Computed values

HSE06 gives Si-site B complexed with Cu in an interstitial position in alpha-quartz SiO₂ [P3₂21, trigonal] (energetically preferred configuration in each charge state) (remark: the supercell may bias an open shell's anisotropy; not checked against measurements) a change in defect formation energy at -1.5% volumetric strain under hydrostatic deformation, charge state +1, Fermi level at the VBM of -34 meV, a change in defect formation energy at +1.5% volumetric strain under hydrostatic deformation, charge state +1, Fermi level at the VBM of 39 meV, a strain-induced shift in formation energy under -2% in-plane biaxial strain on (001), q = +1, EF = E_VBM of -29 meV, a strain-induced shift in formation energy under +2% in-plane biaxial strain on (001), q = +1, EF = E_VBM of 64 meV, a formation enthalpy change of the defect in charge state +1 with uniaxial loading along [100] to -1% strain, preferred orientation, Fermi energy at the valence-band edge of -24 meV and a formation enthalpy change of the defect in charge state +1 with uniaxial loading along [100] to +1% strain, preferred orientation, Fermi energy at the valence-band edge of 0 meV. HSE06 predicts that Te on O's site in monoclinic ZrO2 [P21/c] (in its lowest form at each charge) (remark: the supercell may bias an open shell's anisotropy; not checked against measurements) has a change in defect formation energy at -1.5% volumetric strain under hydrostatic deformation, charge state -1, Fermi level at the VBM of 270 meV, a change in defect formation energy at +1.5% volumetric strain under hydrostatic deformation, charge state -1, Fermi level at the VBM of -285 meV, a strain-induced shift in formation energy under -2% in-plane biaxial strain on (001), q = -1, EF = E_VBM of 1079 meV, a strain-induced shift in formation energy under +2% in-plane biaxial strain on (001), q = -1, EF = E_VBM of -944 meV, a strain-induced shift in formation energy for charge state q = -1 with EF at the valence band maximum, uniaxial stress along [100], ε = -1% of 101 meV and a strain-induced shift in formation energy for charge state q = -1 with EF at the valence band maximum, uniaxial stress along [100], ε = +1% of -121 meV. HSE06 gives a vacant O site complexed with H in an interstitial position in c-In₂O₃ (energetically preferred configuration in each charge state) (remark: the pair may not be bound; not checked against measurements) a change in defect formation energy at -1.5% volumetric strain under hydrostatic deformation, charge state +3, Fermi level at the VBM of 147 meV, a change in defect formation energy at +1.5% volumetric strain under hydrostatic deformation, charge state +3, Fermi level at the VBM of -149 meV, a ΔEf at -2% biaxial strain in the (001) plane, lowest-energy defect orientation, q = +3, EF = E_VBM of 230 meV, a ΔEf at +2% biaxial strain in the (001) plane, lowest-energy defect orientation, q = +3, EF = E_VBM of -164 meV, a formation enthalpy change of the defect in charge state +3 with uniaxial loading along [110] to -1% strain, preferred orientation, Fermi energy at the valence-band edge of 24 meV and a formation enthalpy change of the defect in charge state +3 with uniaxial loading along [110] to +1% strain, preferred orientation, Fermi energy at the valence-band edge of -58 meV. PBEsol gives Co-site Sn in B20 CoSi [P2₁3, cubic] (remark: not checked against measurements) a ΔEf at a hydrostatic volume change ΔV/V0 = -1.5% of 346 meV, a ΔEf at a hydrostatic volume change ΔV/V0 = +1.5% of -334 meV, a change in defect formation energy at -2% biaxial strain in the (001) plane of 566 meV, a change in defect formation energy at +2% biaxial strain in the (001) plane of -534 meV, a ΔE^f (σ ∥ [100], ε = -1%) of 100 meV and a ΔE^f (σ ∥ [100], ε = +1%) of -98 meV. HSE06 predicts that a vacant O site in wurtzite BeO [P6₃mc, hexagonal] (energetically preferred configuration in each charge state) (remark: not checked against measurements) has a change in defect formation energy at -1.5% volumetric strain under hydrostatic deformation, charge state +2, Fermi level at the VBM of 116 meV, a change in defect formation energy at +1.5% volumetric strain under hydrostatic deformation, charge state +2, Fermi level at the VBM of -121 meV, a strain-induced shift in formation energy under -2% in-plane biaxial strain on (001), q = +2, EF = E_VBM of 319 meV, a strain-induced shift in formation energy under +2% in-plane biaxial strain on (001), q = +2, EF = E_VBM of -160 meV, a strain-induced shift in formation energy for charge state q = +2 with EF at the valence band maximum, uniaxial stress along [100], ε = -1% of 50 meV and a strain-induced shift in formation energy for charge state q = +2 with EF at the valence band maximum, uniaxial stress along [100], ε = +1% of -26 meV. HSE06 predicts that an As antisite on the Ga site complexed with As-site O in GaAs (energetically preferred configuration in each charge state) has a change in defect formation energy at -1.5% volumetric strain under hydrostatic deformation, charge state +1, Fermi level at the VBM of -114 meV, a change in defect formation energy at +1.5% volumetric strain under hydrostatic deformation, charge state +1, Fermi level at the VBM of 107 meV, a ΔEf at -2% biaxial strain in the (001) plane, lowest-energy defect orientation, q = +1, EF = E_VBM of -120 meV, a ΔEf at +2% biaxial strain in the (001) plane, lowest-energy defect orientation, q = +1, EF = E_VBM of 281 meV, a formation enthalpy change of the defect in charge state +1 with uniaxial loading along [110] to -1% strain, preferred orientation, Fermi energy at the valence-band edge of -52 meV and a formation enthalpy change of the defect in charge state +1 with uniaxial loading along [110] to +1% strain, preferred orientation, Fermi energy at the valence-band edge of 4 meV. PBEsol gives Ni-site Ru in MnP-type NiSi [Pnma, orthorhombic] (remark: not checked against measurements) a ΔEf at a hydrostatic volume change ΔV/V0 = -1.5% of 94 meV, a ΔEf at a hydrostatic volume change ΔV/V0 = +1.5% of -89 meV, a change in defect formation energy at -2% biaxial strain in the (001) plane of 1 meV, a change in defect formation energy at +2% biaxial strain in the (001) plane of -20 meV, a ΔE^f (σ ∥ [100], ε = -1%) of 34 meV and a ΔE^f (σ ∥ [100], ε = +1%) of -34 meV. HSE06 gives a substitutional Al atom complexed with a substitutional In atom in Si (energetically preferred configuration in each charge state) a formation energy change ΔE_form of the defect in charge state 0 for a -1.5% hydrostatic change in cell volume of 161 meV, a formation energy change ΔE_form of the defect in charge state 0 for a +1.5% hydrostatic change in cell volume of -160 meV, a formation energy relative to the unstrained crystal at -2% biaxial strain in the (001) plane, most stable orientation, defect charge 0 of 196 meV, a formation energy relative to the unstrained crystal at +2% biaxial strain in the (001) plane, most stable orientation, defect charge 0 of -317 meV, an E_form(ε = -1%) − E_form(ε = 0), uniaxial σ ∥ [110], q = 0, lowest-energy orientation of -3 meV and an E_form(ε = +1%) − E_form(ε = 0), uniaxial σ ∥ [110], q = 0, lowest-energy orientation of -112 meV.